DFT results

At the r2SCAN level, ordered Ga₂Se₀.₅S₁.₅Te in Cm, monoclinic shows a crystal density of 4.391 g/cm3, an average distance from each atom to its closest neighbor of 2.369 Å, an a of 12.47 Å, a unit-cell parameter b of 7.201 Å, a unit cell dimension c of 7.179 Å and a cell angle beta (conventional cell) of 123.7 °. At the HSE06 level, ordered BeZnS₀.₅Te₁.₅ in Pmm2, orthorhombic shows a crystal density of 5.032 g/cm3, an average distance from each atom to its closest neighbor of 2.432 Å, an a of 4.015 Å, a unit-cell parameter b of 4.043 Å, a unit cell dimension c of 11.46 Å and a ⟨d⟩ from the Zn site to its 4 NNs of 2.555 Å. According to HSE06, ordered In₀.₂₅Ga₀.₅Al₀.₂₅P in P4̄2m, tetragonal has a crystal density of 3.881 g/cm3, an average distance from each atom to its closest neighbor of 2.398 Å, an a of 5.570 Å, a unit cell dimension c of 5.587 Å and a ⟨d⟩ from the P site to its 4 NNs of 2.416 Å. At the r2SCAN level, Ag2HgSnS4 in I-42m shows a crystal density of 5.568 g/cm3, an average distance from each atom to its closest neighbor of 2.475 Å, an a of 5.755 Å, a unit cell dimension c of 11.94 Å and a ⟨d⟩ from the Hg site to its 4 NNs of 2.585 Å. Measurements on Ag2HgSnS4 (orthorhombic) find a density of 5.774 g/cm³ (calculated from lattice parameters, X-ray). According to r2SCAN, Ta₂Nb₃V in R3̄m, rhombohedral has a crystal density of 10.87 g/cm3, an average distance from each atom to its closest neighbor of 2.777 Å, an a of 5.355 Å, a unit cell dimension c of 12.77 Å, an average nearest-neighbor distance around V (CN = 6) of 2.630 Å and an average nearest-neighbor distance around Nb (CN = 6) of 2.662 Å. According to r2SCAN, MnGa in P2₁3, cubic has a crystal density of 7.143 g/cm3, an average distance from each atom to its closest neighbor of 2.581 Å, an a of 4.876 Å and a ⟨d⟩ from the Ga site to its 13 NNs of 2.798 Å. According to r2SCAN, BaLaIn₄ in P6/mmm, hexagonal has a crystal density of 6.446 g/cm3, an average distance from each atom to its closest neighbor of 3.163 Å, an a of 5.075 Å, a unit cell dimension c of 8.495 Å and an average nearest-neighbor distance around In (CN = 7) of 3.234 Å. At the r2SCAN level, La₂AgAu₃Si₄ in C222, orthorhombic shows a crystal density of 9.225 g/cm3, an average distance from each atom to its closest neighbor of 2.634 Å, an a of 6.168 Å, a unit-cell parameter b of 10.34 Å, a unit cell dimension c of 6.146 Å and an average nearest-neighbor distance around Ag (CN = 4) of 2.607 Å.